{"formula": "ordered Mg0.125Zn0.875Se", "sg": "F-43m", "case": "B_i defect, an ordered alloy", "xc": "HSE", "remark": "a lower state may be missing; the host's gap may be too narrow; this method missed its lab check", "(+/0) charge transition level above the VBM [eV]": 1.96, "(+/0) charge transition level below the CBM [eV]": 0.54, "(0/-) charge transition level above the VBM [eV]": 2.28, "(0/-) charge transition level below the CBM [eV]": 0.21}
{"formula": "Al2O3 (amorphous, bare surface)", "case": "surface Al atom (bonded to 3 O, and to F of the adsorbate; 0.2 Å below the adsorbate-free surface's top heavy atom) beside intact adsorbed WF6, coverage 0.90 per nm²", "xc": "PBEsol ΔSCF on r2SCAN+rVV10 geometries", "remark": "its lab check passed, but had no case like this; one small patch, and a learned potential made the glass; partly dissociated, with a bond stretched by over 18%; at best metastable, as a reacted form is lower", "Al 2p3/2 CLS relative to the substrate component [eV]": 0.44}
{"formula": "bare m-HfO2(001) surface", "case": "ordered monolayer of the thiol C6H5F9S (R-SH → RS* + H*, R = 1H,1H,2H,2H-perfluorohexyl, H* on a surface anion), 2.53 molecules per nm², 2 per cell", "xc": "r2SCAN+rVV10 on rev-vdW-DF2 geometries", "remark": "this kind of calculation missed its lab check; such changes were mostly too negative; the surface may rebuild to a lower form", "ΔΦ (vacuum level shift, no band bending) [eV]": -0.08}
{"formula": "wurtzite GaN", "sg": "P63mc", "case": "B on Ga's site next to a vacancy of Ga, charge 0, C1 symmetry, local vibrational mode: the 4th highest of 6, in a phonon gap", "xc": "r²SCAN", "remark": "its lab check passed, but had no case like this; the ground state's spin is unsure", "harmonic frequency [cm⁻¹]": 456, "ω_harm (defect B: ¹¹B → ¹⁰B) [cm⁻¹]": 460}
{"formula": "(0001) face of beta-Si3N4 carrying 6.0 NH2 sites and 6.0 NH sites per nm²", "case": "band of the antisymmetric N-H stretch of NH2 bonded to Si (one mode per cell) at the reacting site after the step N-H* + HfI4 → N-HfI3* + HI, 1.5 nm² cell", "xc": "rev-vdW-DF2", "remark": "not checked against measurements; the product may have lower forms", "IR intensity per cell with the field normal to the surface [km/mol]": 1.2}
{"formula": "gas-phase reaction Ru(C2H5)Cp(CO)2 + Si(OH)2(OSiH3)2 → Ru(OSi(OH)(OSiH3)2)Cp(CO)2 + C2H6", "case": "second reactant: a molecular model of a geminal silanol; surface modeled: silica", "xc": "ωB97X-D3(BJ)", "reacting Ru-C bond length in reactant 1 [angstrom]": 2.13, "MBO of the reacting Ru–C bond in reactant 1": 0.91, "q_Hirshfeld(Ru) in the first reactant [e]": 0.33, "d(H–O) of the reacting bond in the second reactant [angstrom]": 0.96, "BO_Mayer(H–O) of the reacting bond in reactant 2": 0.93}
{"formula": "bare anatase TiO2(101)", "case": "band of the antisymmetric Mo-O stretch of O bonded to Mo and Ti (one mode per cell) at the reacting site after the step MoO2Cl* → MoO2* + Cl* (earlier: MoO2Cl2 dissociates at its bond to Cl), 1.2 nm² cell", "xc": "GGA-PBEsol", "remark": "such values missed their lab check in r2SCAN+rVV10; the product may have lower forms", "harmonic vibrational frequency [cm⁻¹]": 756}
{"formula": "α-quartz SiO2", "sg": "P3221", "case": "Sn_Si–Mg_Si complex, charge -1, spin 1/2, about C1 symmetry, nucleus: Si with 4 O at 1.60 to 1.63 Å, 3.37 Å from the atom with the most spin", "xc": "DD-PBE0 on HSE06 geometries", "remark": "HSE06, which gave the structure, may spread the hole too far; the isotropic part lacks core polarization", "isotropic hyperfine interaction with the ²⁹Si nucleus [MHz]": 11.0, "A_dip(²⁹Si) (A∥ = A_iso + 2A_dip) [MHz]": -1.54}
{"formula": "Cu-decorated coherent Ir(111)/Ru(0001) interface", "case": "one solute atom per 0.77 nm², matched at 1:1 surface cells, rotated by 0°, Ru strained by 0.5% and 0.5%", "xc": "GGA-PBEsol", "remark": "not checked against measurements; an idealized interface, with no sites tried inside the Ru", "E_seg,min (from a bulk Ir substitutional site, negative if bound) [eV]": -0.03}
{"formula": "C-type Dy2O3", "case": "Pb on Dy's site, on the 8a site with 6 O neighbours at a mean 2.28 Å", "xc": "r²SCAN", "Bader charge on Pb for defect charge state q = +1 [e]": 2.08, "Bader charge on Pb for defect charge state q = -1 [e]": 1.32, "Bader charge on Pb for defect charge state q = -2 [e]": 0.80}
{"formula": "hydroxylated hexagonal La2O3(0001), with 10.0 OH per nm²", "case": "C atom (in C9H24HfN3; bonded to 3 H and C; one of 3 alike) of the adsorbed product of the step O-H* + Hf(NEtMe)4 → O-Hf(NEtMe)3* + HNEtMe, coverage 0.83 per nm²", "xc": "r2SCAN ΔSCF on r2SCAN+rVV10 geometries", "remark": "not checked against measurements; one of several forms of this termination; the surface is metastable, as it has a lower form; the product may have lower forms", "initial-state part of the C 1s binding-energy shift relative to C bonded to 3 H and C in gas-phase Hf(NEtMe)4 [eV]": -0.45}
{"formula": "•Si≡(Ge,O,Si) dangling bond near the interface of the HfO2/SiO2/Si0.5Ge0.5(001) stack with the Si0.5Ge0.5 strained to Si", "case": "0.4 Å into the Si0.5Ge0.5 from interface 4, the lower (001) face of Si0.5Ge0.5 against SiO2, total charge 0, reaction: Si• + H2O → Si-OH + H", "xc": "LC-ωPBE", "remark": "one path at one site in one model; the released atom ends up bonded, not free; not checked against measurements", "reverse reaction barrier [eV]": 1.87}
{"formula": "diamond cubic Si", "case": "V_Si–Te_Si complex, charge 0, spin 1, about C3v symmetry, nucleus: Te with 3 Si at 2.60 Å, part of the defect, 3.53 Å from the atom with the most spin", "xc": "r2SCAN on HSE06 geometries", "remark": "the ground state is unsure; the isotropic part lacks core polarization; in a test radical the isotropic part was over 25% off the all-electron value", "isotropic ¹²⁵Te hyperfine coupling a [MHz]": 37.8, "anisotropic ¹²⁵Te hyperfine constant b (A∥ = a + 2b) [MHz]": -3.38}
{"formula": "chlorine-assisted abstraction CH3OH* + Cl* → CH3O* + HCl* on Mo(110) precovered with 5.3 Cl per nm²", "case": "1.12 nm² cell", "xc": "rev-vdW-DF2", "remark": "not checked against measurements; the layer rearranges into a higher form than its reference, and a lower one may exist; an adsorbed state may be short-lived", "ΔE of reaction with adsorbates at infinite separation [eV]": 0.69}
{"formula": "second transition state in the aqueous cleavage of the Si-N bond of Si(CH3)2(NH2)-NHSiH3 (a cluster model of SiCN) by HF with HCl", "case": "3 further explicit waters, etchant at 1 mol/L, its parts already together, associative path; at this point: H transfer", "xc": "ωB97M-V/SMD//B3LYP-D4", "Wiberg bond index of the Si–N bond to the leaving group": 0.66, "intrinsic atomic orbital (IAO) charge on the Si center [e]": 1.62, "IAO atomic charge on the departing N atom [e]": -1.06}
{"formula": "bare bixbyite Sc2O3(111)", "case": "reaction Sc* + WCl6(g) → [1 W in Sc's place, with 3 Cl adsorbed]* + ScCl3(g) at a top Sc atom (originally bonded to 5 O), 1.67 nm² cell", "xc": "HSE06-D3(BJ)//r2SCAN+rVV10", "remark": "not checked against measurements", "conversion energy ΔE_conv [eV]": -5.57}
{"formula": "amorphous oxide with a metal composition of In:Ga:Zn = 3:1:1", "case": "O atom (neighbours In at 2.02 Å (which has 5 O), In at 2.07 Å (5 O), In at 2.31 Å (5 O); 2.58 Å from the defect) at interstitial H (charge -1; as H on metal; nearest metals Zn at 1.6 Å, In at 2.3 Å, In at 2.6 Å, Zn at 3.7 Å and Ga at 3.7 Å)", "xc": "LAK ΔSCF on r2SCAN geometries", "remark": "not checked against measurements; a learned potential made the glass; usually not the lowest form at this charge; includes a lasting rearrangement of the glass; without the cell's charged background, about 0.2 eV higher per unit of positive charge", "ΔBE(O 1s) relative to the O mean in the defect-free film [eV]": -0.56}
{"formula": "Mo3Si", "sg": "Pm-3n", "case": "added Al atom, having taken the site of one Si, which it pushed off", "xc": "r²SCAN", "QTAIM atomic charge q(Al) [e]": 1.48, "local magnetic moment on Al [μB]": 0, "relaxation volume [Å^3]": 22.8, "shortest Al-Si interatomic distance [angstrom]": 2.42, "shortest Al-Mo interatomic distance [angstrom]": 2.65}
{"formula": "gaseous Fe(dmbd)(CO)3", "case": "name: tricarbonyl(2,3-dimethylbutadiene)iron", "xc": "G0W0@ωB97X-D3(BJ)//ωB97X-D3(BJ)", "remark": "not checked against measurements", "binding energy of the occupied level numbered 25 from the HOMO, degenerate sets counted once [eV]": 24.0, "binding energy of the occupied level numbered 26 from the HOMO, degenerate sets counted once [eV]": 26.4, "binding energy of the occupied level numbered 27 from the HOMO, degenerate sets counted once [eV]": 34.5}
{"formula": "LiF", "sg": "Fm-3m", "case": "in shear on (001) along [110], other stresses relaxed", "xc": "r²SCAN", "shear stress based on instantaneous area at a shear strain γ of 21% [GPa]": 10.5, "shear stress based on instantaneous area at a shear strain γ of 23.3% [GPa]": 10.6, "shear stress based on instantaneous area at a shear strain γ of 24.5% [GPa]": 10.6, "shear stress based on instantaneous area at a shear strain γ of 26.2% [GPa]": 10.4, "shear stress based on instantaneous area at a shear strain γ of 28% [GPa]": 10.0}
{"formula": "amorphous ZrO2/amorphous Al2O3 heterostructure", "case": "O atom (bonded to 3 Zr at 2.01 to 2.17 Å; 2.4 Å from the defect's centre; 1.5 Å into the amorphous ZrO2 from the interface) at an O vacancy (charge -1; spin moment 1 μB; 0.1 Å into the amorphous Al2O3 from the interface) in a stack", "xc": "PBEsol ΔSCF on HSE06 geometries", "remark": "atoms' shifts narrowly missed their lab check; one small model of the interface; the mean of any spin-split line", "O 1s chemical shift from the average binding energy in the bulk-like region of the amorphous ZrO2 in the absence of the defect [eV]": -0.48}
{"formula": "BCl3 adsorption on fluorinated monoclinic ZrO2(001), bridging F coverage 7.5 nm⁻²", "case": "coverage 0.93 per nm², intact", "xc": "r2SCAN+rVV10", "remark": "partly dissociated, with a bond stretched by over 18%", "shortest bond length between an Cl atom of the adsorbate and an Zr atom of the surface [angstrom]": 2.59, "shortest bond length between an B atom of the adsorbate and an O atom of the surface [angstrom]": 1.45, "maximum change in B–Cl bond length upon adsorption [angstrom]": 0.354}
{"formula": "ZrSi2", "sg": "Cmcm", "case": "vacancy-assisted Pt migration, on Zr's site, paired with a vacancy of Zr, axes c < a < b", "xc": "r²SCAN", "remark": "not checked against measurements; activation energies built on it missed their lab check", "migration barrier Em (∥ [100]) [eV]": 3.55, "upper estimate of the hopping barrier for two-dimensional migration within the (010) plane [eV]": 4.01, "Em (3D), upper bound [eV]": 5.15, "highest transition-state energy among the impurity hops, referenced to the ground-state impurity–vacancy complex [eV]": 3.55}
{"formula": "ZnInGaO4", "sg": "R3m", "case": "Li_Ga defect, ordered model, charge -2, no free-carrier scattering, 1e20 defects/cm³", "xc": "PBEsol (partly with r2SCAN force constants) + T-matrix and Boltzmann transport", "remark": "the same calculation in r2SCAN missed its lab check on dopants that give free carriers; the defect's scattering is probably a little low; the real, disordered material conducts heat much less well", "mean defect-induced phonon scattering rate at 1.5 THz [ns⁻¹]": 4.3, "mean defect-induced phonon scattering rate at 3 THz [ns⁻¹]": 23}